Calculated properties

[DD-PBE0 on r2SCAN geometries] extra Ag atom in FSG dielectric (SiOF) (7% F), EF = E_CBM − Eg/2 (remark: not checked against measurements; the glass is a bond-switching model): most stable charge state = 1 e
[HSE06 on r2SCAN geometries] gallium monoarsenide [F-43m], Si replacing As at the Ga-core Frank partial of vacancy type, 1/3⟨111⟩ partial dislocation, line along ⟨110⟩, fault in the (111) plane, core configuration of lowest energy found, periodic images of the defect 16.0 Å apart along the line (remark: not checked against measurements): most stable charge state (at the core, Fermi level at mid-gap) = -1 e, most stable charge state (in the bulk, Fermi level at mid-gap) = -1 e
[DFT (r2SCAN)] an extra Ni atom in amorphous SiO2 of ordinary density, built by bond switching, Fermi level at mid-gap (remark: not checked against measurements; the glass is a bond-switching model): most stable charge state = 1 e
[HSE06 on r2SCAN geometries] elemental silicon [Fd-3m], titanium replacing silicon at the Shockley partial of 90° character, Burgers vector 1/6⟨112⟩, line along ⟨110⟩, glide plane (111), core structure: glide set, with the single-period reconstruction, one defect per 15.4 Å of line (remark: not checked against measurements): most stable charge state (at the core, Fermi level at mid-gap) = 0.00 e, most stable charge state (in the bulk, Fermi level at mid-gap) = 0.00 e, transition level above the bulk valence band (0/-1, at the core) = 0.93 eV, transition level above the bulk valence band (0/-1, in the bulk) = 0.96 eV
[PBEsol on r2SCAN geometries] an extra Ag atom in amorphous GeSe, Fermi level at mid-gap (remark: not checked against measurements; a learned potential made the glass; no lower charge was tried): most stable charge state = -1 e
[HSE06 on r2SCAN geometries] zinc monoselenide [F-43m], In_Zn at the Se core of the 30° Shockley partial dislocation, Burgers vector 1/6⟨112⟩ on the (111) glide plane, line ∥ ⟨110⟩, lowest core energy found, defect spacing 16.0 Å along the line (remark: not checked against measurements): most stable charge state (at the core, Fermi level at mid-gap) = 1 e, most stable charge state (in the bulk, Fermi level at mid-gap) = 1 e
[DFT (r2SCAN)] interstitially incorporated Ga in amorphous Zn2SiO4, EF = E_CBM − Eg/2 (remark: not checked against measurements; a learned potential made the glass): most stable charge state = 3 e
[HSE06 on r2SCAN geometries] gallium mononitride [P6_3mc], Fe substituting for Ga at an a-type threading edge dislocation (TED), Burgers vector 1/3⟨11-20⟩, line along [0001], glide plane (1-100), core structure: 8 ring, one defect per 10.4 Å of line (remark: not checked against measurements): most stable charge state (at the core, Fermi level at mid-gap) = 0.00 e, most stable charge state (in the bulk, Fermi level at mid-gap) = 0.00 e, transition level above the bulk valence band (+1/0, at the core) = 0.92 eV, transition level above the bulk valence band (0/-1, at the core) = 1.95 eV, transition level above the bulk valence band (0/-1, in the bulk) = 2.73 eV
[HSE06 on r2SCAN geometries] aluminium arsenide [F-43m], Si_As at the Al core of the 30° Shockley partial dislocation, Burgers vector 1/6⟨112⟩, line along ⟨110⟩, glide plane (111), core structure: glide set, with its core atoms paired along the line, one defect per 16.1 Å of line (remark: not checked against measurements): most stable charge state (at the core, Fermi level at mid-gap) = 1 e, most stable charge state (in the bulk, Fermi level at mid-gap) = -1 e, transition level above the bulk valence band (0/-1, in the bulk) = 0.29 eV
[HSE06 on r2SCAN geometries] carborundum [P6_3mc], Sc replacing Si at the C-core Frank partial of vacancy type, 4H polytype, b = 1/4[0001], ξ along ⟨11-20⟩, faulted (0001) plane, lowest-energy core among those searched, 12.3 Å line length per defect (remark: not checked against measurements): most stable charge state (at the core, Fermi level at mid-gap) = -1 e, most stable charge state (in the bulk, Fermi level at mid-gap) = -1 e, transition level above the bulk valence band (+1/0, at the core) = 1.21 eV, transition level above the bulk valence band (0/-1, at the core) = 1.43 eV, transition level above the bulk valence band (0/-1, in the bulk) = 0.45 eV
[DFT (r2SCAN)] interstitially incorporated Ca in amorphous In2O3, EF = E_CBM − Eg/2 (remark: not checked against measurements; a learned potential made the glass): most stable charge state = 2 e
[PBEsol on r2SCAN geometries] interstitially incorporated Sn in amorphous In2O3, EF = E_CBM − Eg/2 (remark: not checked against measurements; a learned potential made the glass; the cell was lower at charge +3, which isn't counted): most stable charge state = 4 e
[HSE06 on r2SCAN geometries] an extra Ni atom in amorphous HfSiO4, Fermi level at mid-gap (remark: not checked against measurements; a learned potential made the glass): most stable charge state = 2 e
[r2SCAN+rVV10 on r2SCAN geometries] extra Mn atom in OSG (SiCOH) in which one quarter of the bridges are CH2, EF = E_CBM − Eg/2 (remark: not checked against measurements; the glass is a bond-switching model; no lower charge was tried): most stable charge state = 0.00 e
[DFT (r2SCAN)] an extra Mo atom in amorphous ZrSiO4, Fermi level at mid-gap (remark: not checked against measurements; a learned potential made the glass; a higher charge may be more stable): most stable charge state = 2 e
[DD-PBE0 on r2SCAN geometries] an extra Ni atom in amorphous Si4O5N2, Fermi level at mid-gap (remark: not checked against measurements; a learned potential made the glass): most stable charge state = 1 e
[DFT (r2SCAN)] an extra Ti atom in amorphous Si3N4, Fermi level at mid-gap (remark: not checked against measurements; a learned potential made the glass; no lower charge was tried; the guest binds to a flaw of the glass in some cells): most stable charge state = 1 e
[DD-PBE0 on r2SCAN geometries] an extra Co atom in phosphosilicate glass with one P to eight Si, Fermi level at mid-gap (remark: not checked against measurements; the glass is a bond-switching model): most stable charge state = 2 e
[DD-PBE0 on r2SCAN geometries] interstitially incorporated Ca in amorphous HfO2, EF = E_CBM − Eg/2 (remark: not checked against measurements; a learned potential made the glass): most stable charge state = 2 e
[PBEsol on r2SCAN geometries] interstitially incorporated W in amorphous SiO2, EF = E_CBM − Eg/2 (remark: not checked against measurements; a learned potential made the glass; no lower charge was tried; this method may prefer other sites): most stable charge state = 0.00 e
[HSE06 on r2SCAN geometries] InP [F-43m], interstitial Li at the In core of the perfect 60° dislocation, Burgers vector 1/2⟨110⟩, line along ⟨110⟩, glide plane (111), core structure: glide set, with a 5/7 ring and a single period, one defect per 16.7 Å of line (remark: not checked against measurements): most stable charge state (at the core, Fermi level at mid-gap) = 1 e, most stable charge state (in the bulk, Fermi level at mid-gap) = 1 e
[DD-PBE0 on r2SCAN geometries] interstitially incorporated Na in amorphous GeSe, EF = E_CBM − Eg/2 (remark: not checked against measurements; a learned potential made the glass): most stable charge state = 1 e